Calculated properties

According to LAK on r2SCAN geometries, an O atom (neighbours Ga at 2.05 Å (which has 5 O), In at 2.14 Å (5 O), In at 2.16 Å (6 O), In at 2.25 Å (4 O); 5.12 Å from the defect) at an O vacancy holding one H (charge 0; as H on metal; the missing O was bonded to 1 In and 2 Ga; nearest metals In at 2.0 Å, Zn at 2.2 Å, In at 3.1 Å, Ga at 3.2 Å and Ga at 3.2 Å) in amorphous In-Ga-Zn oxide (In:Ga:Zn = 2:3:1) (remark: a learned potential made the glass; this form is never the stable one in HSE06) has an integrated s spin density within the atom's PAW sphere of 0.007 electrons and an α minus β p-electron population in the atom's PAW sphere of 0.063 electrons.
At the HSE06 on r2SCAN geometries level, an O atom (neighbours Zn at 1.99 Å (which has 4 O), In at 2.06 Å (4 O), In at 2.18 Å (6 O), In at 2.18 Å (6 O); 3.22 Å from the defect) at an O vacancy (charge +1; the missing O was bonded to 3 In and 1 Zn; nearest metals Zn at 2.0 Å, In at 2.1 Å, In at 2.6 Å, In at 3.1 Å and Zn at 3.6 Å) in amorphous In-Ga-Zn oxide (In:Ga:Zn = 4:2:3) (remark: a learned potential made the glass; it may ionize in a larger cell; this form is never the stable one in HSE06) shows an integrated s spin density within the atom's PAW sphere of 0.005 electrons and an α minus β p-electron population in the atom's PAW sphere of 0.036 electrons.
According to LAK on r2SCAN geometries, an O atom (neighbours Zn at 2.04 Å (which has 4 O), In at 2.09 Å (4 O), In at 2.21 Å (6 O), In at 2.26 Å (6 O); 3.61 Å from the defect) at an O vacancy (charge +1; the missing O was bonded to 2 In and 1 Zn; nearest metals In at 2.0 Å, Zn at 2.1 Å, In at 2.2 Å, In at 3.1 Å and In at 3.3 Å) in non-crystalline In-Zn oxide of metal composition In:Zn = 1:1 (remark: a learned potential made the glass; it may ionize in a larger cell; this form is never the stable one in HSE06) has an integrated s spin density within the atom's PAW sphere of 0.003 electrons and an α minus β p-electron population in the atom's PAW sphere of 0.040 electrons.
At the HSE06 on r2SCAN geometries level, an H atom (neighbours Ga at 1.65 Å (which has 3 O), In at 1.88 Å (4 O); nearest O at 2.72 and 2.77 Å) at an O vacancy holding two H (charge +1; as two H on metals; the missing O was bonded to 2 In and 1 Ga; nearest metals Ga at 1.7 Å, In at 2.1 Å, Zn at 3.1 Å, In at 3.3 Å and Zn at 3.3 Å) in amorphous In-Ga-Zn-O (In:Ga:Zn = 5:1:6) (remark: a learned potential made the glass; the structure isn't a minimum in HSE06; this form is never the stable one in HSE06) shows an integrated s spin density within the atom's PAW sphere of 0.001 electrons.
At the r2SCAN meta-GGA level, a Zn atom (neighbours O at 1.94, 2.00, 2.06 and 2.20 Å; nearest metal Zn at 3.11 Å; 2.09 Å from the defect) at an O vacancy (charge +1; the missing O was bonded to 2 In and 2 Zn; nearest metals Zn at 1.8 Å, In at 2.0 Å, Zn at 2.1 Å, In at 2.4 Å and Ga at 3.4 Å) in a-InGaZnO4 obtained at a quenching rate of 270 K ps⁻¹ (remark: a learned potential made the glass; it may ionize in a larger cell; this form is never the stable one in HSE06) shows an integrated s spin density within the atom's PAW sphere of 0.014 electrons, an α minus β p-electron population in the atom's PAW sphere of 0.008 electrons and a net spin of d character in the atom's projector augmented-wave sphere of 0.006 electrons.
According to HSE06 on r2SCAN geometries, a Zn atom (neighbours O at 1.88, 1.92 and 2.00 Å; nearest metal Ga at 3.10 Å; 2.35 Å from the defect) at an O vacancy (charge +1; the missing O was bonded to 1 In, 1 Ga and 1 Zn; nearest metals Ga at 1.9 Å, Zn at 2.3 Å, In at 2.5 Å, Ga at 3.2 Å and Zn at 3.2 Å) in amorphous In-Ga-Zn-O (In:Ga:Zn = 1:2:1) (remark: a learned potential made the glass; this form is never the stable one in HSE06) has an integrated s spin density within the atom's PAW sphere of 0.003 electrons, an α minus β p-electron population in the atom's PAW sphere of 0.003 electrons and a net spin of d character in the atom's projector augmented-wave sphere of 0.004 electrons.
At the LAK on r2SCAN geometries level, a Ga atom (neighbours O at 1.84, 1.88, 1.93 and 1.95 Å; nearest metal In at 2.97 Å; 1.8 Å from the defect) at an O vacancy (charge +1; the missing O was bonded to 1 In, 2 Ga and 1 Zn; nearest metals Ga at 1.8 Å, Ga at 1.9 Å, In at 2.2 Å, Zn at 2.2 Å and In at 3.7 Å) in amorphous In-Ga-Zn-O (In:Ga:Zn = 2:1:1) (remark: a learned potential made the glass; this form is never the stable one in HSE06) shows an integrated s spin density within the atom's PAW sphere of 0.015 electrons, an α minus β p-electron population in the atom's PAW sphere of 0.023 electrons and a net spin of d character in the atom's projector augmented-wave sphere of 0.014 electrons.
According to r2SCAN meta-GGA, a Ga atom (neighbours O at 1.91, 1.92, 1.94, 1.96 and 1.98 Å; nearest metal Ga at 2.83 Å; 4.82 Å from the defect) at an O vacancy (charge +1; the missing O was bonded to 2 Ga and 1 Zn; nearest metals Ga at 1.6 Å, Zn at 2.0 Å, Ga at 2.5 Å, Ga at 2.8 Å and Ga at 3.2 Å) in non-crystalline Ga-Zn oxide of metal composition Ga:Zn = 5:1 (remark: a learned potential made the glass; this form is never the stable one in HSE06) has an integrated s spin density within the atom's PAW sphere of 0.003 electrons, an α minus β p-electron population in the atom's PAW sphere of 0.002 electrons and a net spin of d character in the atom's projector augmented-wave sphere of 0.001 electrons.
According to LAK on r2SCAN geometries, a Ga atom (neighbours O at 1.77, 1.80 and 1.88 Å; nearest metal Ga at 2.87 Å; 1.7 Å from the defect) at an O vacancy (charge +1; the missing O was bonded to 3 Ga; nearest metals Ga at 1.7 Å, Ga at 1.9 Å, Ga at 2.2 Å, Ga at 3.4 Å and Ga at 3.5 Å) in amorphous In-Ga-Zn-O (In:Ga:Zn = 1:3:2) (remark: a learned potential made the glass; this form is never the stable one in HSE06) has an integrated s spin density within the atom's PAW sphere of 0.018 electrons, an α minus β p-electron population in the atom's PAW sphere of 0.045 electrons and a net spin of d character in the atom's projector augmented-wave sphere of 0.015 electrons.
At the r2SCAN meta-GGA level, a Zn atom (neighbours O at 1.94, 2.00, 2.04 and 2.44 Å; nearest metal Ga at 2.65 Å; 2.19 Å from the defect) at an O vacancy (charge +1; the missing O was bonded to 1 Ga and 2 Zn; nearest metals Ga at 1.5 Å, Zn at 2.1 Å, Zn at 2.2 Å, Ga at 2.9 Å and Ga at 3.2 Å) in non-crystalline Ga-Zn oxide of metal composition Ga:Zn = 1:1 (remark: a learned potential made the glass; this form is never the stable one in HSE06) shows an integrated s spin density within the atom's PAW sphere of 0.050 electrons, an α minus β p-electron population in the atom's PAW sphere of 0.043 electrons and a net spin of d character in the atom's projector augmented-wave sphere of 0.010 electrons.
According to HSE06 on r2SCAN geometries, an In atom (neighbours O at 2.05, 2.12, 2.18, 2.21, 2.30 and 2.55 Å; nearest metal Ga at 3.15 Å; 5.31 Å from the defect) at an O vacancy holding one H (charge 0; as H on metal; the missing O was bonded to 1 In and 3 Ga; nearest metals Ga at 2.1 Å, In at 2.1 Å, Ga at 2.3 Å, Ga at 2.4 Å and Ga at 3.3 Å) in non-crystalline In-Ga oxide of metal composition In:Ga = 1:2 (remark: a learned potential made the glass; this form is never the stable one in HSE06) has an integrated s spin density within the atom's PAW sphere of 0.001 electrons, an α minus β p-electron population in the atom's PAW sphere of 0.001 electrons and a net spin of d character in the atom's projector augmented-wave sphere of 0.000 electrons.
At the HSE06 on r2SCAN geometries level, a Zn atom (neighbours O at 1.94, 1.95, 1.97 and 1.99 Å; nearest metal Ga at 2.83 Å; 2.58 Å from the defect) at interstitial H (charge 0; as H on metal; nearest metals Zn at 1.8 Å, Zn at 1.8 Å, Zn at 2.0 Å, Zn at 2.6 Å and Ga at 2.8 Å) in amorphous Ga-Zn oxide (Ga:Zn = 1:2) (remark: a learned potential made the glass; the structure isn't a minimum in HSE06; this form is never the stable one in HSE06) shows an integrated s spin density within the atom's PAW sphere of -0.002 electrons, an α minus β p-electron population in the atom's PAW sphere of -0.003 electrons and a net spin of d character in the atom's projector augmented-wave sphere of 0.000 electrons.
According to r2SCAN meta-GGA, an O atom (neighbours Zn at 1.89 Å (which has 3 O), Zn at 1.95 Å (4 O), In at 2.14 Å (5 O); 3.33 Å from the defect) at an O vacancy (charge +1; the missing O was bonded to 1 In, 1 Ga and 2 Zn; nearest metals Zn at 1.8 Å, Zn at 2.1 Å, In at 2.1 Å, Ga at 2.4 Å and Zn at 3.5 Å) in amorphous In-Ga-Zn-O (In:Ga:Zn = 1:1:2) (remark: a learned potential made the glass; it may ionize in a larger cell; this form is never the stable one in HSE06) has an integrated s spin density within the atom's PAW sphere of 0.005 electrons and an α minus β p-electron population in the atom's PAW sphere of 0.049 electrons.
At the r2SCAN meta-GGA level, an In atom (neighbours O at 2.04, 2.06, 2.11 and 2.18 Å; nearest metal Ga at 3.06 Å; 2.29 Å from the defect) at an O vacancy (charge +1; the missing O was bonded to 2 In, 1 Ga and 1 Zn; nearest metals Ga at 1.6 Å, In at 2.2 Å, In at 2.3 Å, Zn at 2.6 Å and Ga at 3.2 Å) in amorphous In-Ga-Zn-O (In:Ga:Zn = 3:1:1) (remark: a learned potential made the glass; the structure isn't a minimum in HSE06; it may ionize in a larger cell; this form is never the stable one in HSE06) shows an integrated s spin density within the atom's PAW sphere of 0.008 electrons, an α minus β p-electron population in the atom's PAW sphere of 0.001 electrons and a net spin of d character in the atom's projector augmented-wave sphere of 0.003 electrons.
At the HSE06 on r2SCAN geometries level, an O atom (neighbours Ga at 1.84 Å (which has 4 O), Ga at 1.97 Å (4 O), In at 2.15 Å (5 O), Zn at 2.43 Å (4 O); 2.61 Å from the defect) at interstitial H (charge 0; as H on metal; nearest metals Zn at 1.8 Å, Zn at 2.3 Å, Zn at 2.3 Å, Ga at 2.3 Å and Ga at 2.5 Å) in amorphous In-Ga-Zn oxide (In:Ga:Zn = 4:1:1) (remark: a learned potential made the glass; the structure isn't a minimum in HSE06; this form is never the stable one in HSE06) shows an integrated s spin density within the atom's PAW sphere of 0.003 electrons and an α minus β p-electron population in the atom's PAW sphere of 0.047 electrons.
According to LAK on r2SCAN geometries, an O atom (neighbours Zn at 1.89 Å (which has 4 O), Zn at 1.93 Å (4 O), In at 2.09 Å (5 O); 3.3 Å from the defect) at an O vacancy (charge +1; the missing O was bonded to 3 In; nearest metals In at 2.0 Å, In at 2.0 Å, In at 2.2 Å, Zn at 3.2 Å and Zn at 3.2 Å) in non-crystalline In-Zn oxide of metal composition In:Zn = 1:5 (remark: a learned potential made the glass; it may ionize in a larger cell; this form is never the stable one in HSE06) has an integrated s spin density within the atom's PAW sphere of 0.004 electrons and an α minus β p-electron population in the atom's PAW sphere of 0.058 electrons.
According to LAK on r2SCAN geometries, an O atom (neighbours Zn at 1.94 Å (which has 4 O), Ga at 1.94 Å (5 O), Zn at 1.95 Å (3 O), Zn at 2.04 Å (5 O); 4.56 Å from the defect) at an O vacancy holding one H (charge 0; as H on metal; the missing O was bonded to 1 Ga and 2 Zn; nearest metals Ga at 1.6 Å, Zn at 2.1 Å, Zn at 2.9 Å, Zn at 3.1 Å and Zn at 3.5 Å) in non-crystalline Ga-Zn oxide of metal composition Ga:Zn = 1:5 (remark: a learned potential made the glass; this form is never the stable one in HSE06) has an integrated s spin density within the atom's PAW sphere of 0.003 electrons and an α minus β p-electron population in the atom's PAW sphere of 0.043 electrons.
According to HSE06 on r2SCAN geometries, an In atom (neighbours O at 2.05, 2.14, 2.14, 2.15, 2.44 and 2.54 Å; nearest metal Ga at 2.94 Å; 4.66 Å from the defect) at an O vacancy (charge +1; the missing O was bonded to 3 Ga; nearest metals Ga at 1.8 Å, Ga at 2.2 Å, Ga at 2.2 Å, Ga at 2.7 Å and Ga at 3.4 Å) in amorphous In-Ga oxide (In:Ga = 1:5) (remark: a learned potential made the glass; this form is never the stable one in HSE06) has an integrated s spin density within the atom's PAW sphere of 0.005 electrons, an α minus β p-electron population in the atom's PAW sphere of 0.003 electrons and a net spin of d character in the atom's projector augmented-wave sphere of 0.002 electrons.
According to r2SCAN meta-GGA, a Ga atom (neighbours O at 1.82, 1.85, 1.88 and 1.88 Å; nearest metal Ga at 2.90 Å; 3.18 Å from the defect) at an O vacancy holding one H (charge 0; as H on metal; the missing O was bonded to 3 Ga; nearest metals Ga at 1.8 Å, Ga at 1.8 Å, Ga at 2.5 Å, Ga at 3.1 Å and Ga at 3.4 Å) in a-Ga2O3 (remark: a learned potential made the glass; this form is never the stable one in HSE06) has an integrated s spin density within the atom's PAW sphere of 0.005 electrons, an α minus β p-electron population in the atom's PAW sphere of 0.005 electrons and a net spin of d character in the atom's projector augmented-wave sphere of 0.001 electrons.
At the r2SCAN meta-GGA level, an In atom (neighbours O at 2.10, 2.19, 2.23, 2.27, 2.31, 2.49 and 2.62 Å; nearest metal Ga at 3.13 Å; 4.01 Å from the defect) at an O vacancy (charge +1; the missing O was bonded to 2 In and 1 Ga; nearest metals Ga at 2.0 Å, In at 2.1 Å, In at 2.2 Å, Ga at 3.7 Å and In at 3.7 Å) in amorphous In-Ga oxide (In:Ga = 1:1) (remark: a learned potential made the glass; this form is never the stable one in HSE06) shows an integrated s spin density within the atom's PAW sphere of 0.003 electrons, an α minus β p-electron population in the atom's PAW sphere of 0.000 electrons and a net spin of d character in the atom's projector augmented-wave sphere of 0.000 electrons.
According to r2SCAN meta-GGA, a Ga atom (neighbours O at 1.79, 1.86 and 1.86 Å; nearest metal Zn at 2.55 Å; 1.63 Å from the defect) with the most spin in its sphere at an O vacancy (charge +1; the missing O was bonded to 1 Ga and 2 Zn; nearest metals Ga at 1.6 Å, Zn at 1.7 Å, Zn at 2.6 Å, Ga at 3.0 Å and Zn at 3.7 Å) in amorphous In-Ga-Zn-O (In:Ga:Zn = 1:3:6) (remark: a learned potential made the glass; this form is never the stable one in HSE06) has an integrated s spin density within the atom's PAW sphere of 0.049 electrons, an α minus β p-electron population in the atom's PAW sphere of 0.094 electrons and a net spin of d character in the atom's projector augmented-wave sphere of 0.016 electrons.
At the LAK on r2SCAN geometries level, a Zn atom (neighbours O at 1.89, 1.92, 2.02 and 2.16 Å; nearest metal Zn at 2.66 Å; 2.46 Å from the defect) at an O vacancy (charge +1; the missing O was bonded to 1 In and 2 Zn; nearest metals In at 1.4 Å, Zn at 2.5 Å, Zn at 2.8 Å, In at 3.0 Å and Zn at 3.2 Å) in amorphous In-Ga-Zn-O (In:Ga:Zn = 2:1:3) (remark: a learned potential made the glass; this form is never the stable one in HSE06) shows an integrated s spin density within the atom's PAW sphere of -0.002 electrons, an α minus β p-electron population in the atom's PAW sphere of -0.001 electrons and a net spin of d character in the atom's projector augmented-wave sphere of 0.007 electrons.
According to r2SCAN meta-GGA, an In atom (neighbours O at 2.01, 2.06, 2.23 and 2.25 Å; nearest metal Zn at 3.15 Å; 2.1 Å from the defect) at an O vacancy (charge +1; the missing O was bonded to 3 In and 1 Zn; nearest metals In at 1.9 Å, In at 2.1 Å, In at 2.7 Å, Zn at 2.7 Å and In at 3.6 Å) in amorphous In-Ga-Zn oxide (In:Ga:Zn = 5:1:3) (remark: a learned potential made the glass; it may ionize in a larger cell; this form is never the stable one in HSE06) has an integrated s spin density within the atom's PAW sphere of 0.017 electrons, an α minus β p-electron population in the atom's PAW sphere of 0.025 electrons and a net spin of d character in the atom's projector augmented-wave sphere of 0.012 electrons.
According to HSE06 on r2SCAN geometries, an In atom (neighbours O at 2.09, 2.10, 2.12, 2.18 and 2.36 Å; nearest metal Ga at 2.89 Å; 5.04 Å from the defect) at an O vacancy (charge +1; the missing O was bonded to 2 In and 1 Ga; nearest metals Ga at 1.9 Å, In at 2.0 Å, In at 2.7 Å, In at 3.3 Å and In at 3.5 Å) in non-crystalline In-Ga oxide of metal composition In:Ga = 2:1 (remark: a learned potential made the glass; it may ionize in a larger cell; this form is never the stable one in HSE06) has an integrated s spin density within the atom's PAW sphere of 0.006 electrons, an α minus β p-electron population in the atom's PAW sphere of 0.003 electrons and a net spin of d character in the atom's projector augmented-wave sphere of 0.001 electrons.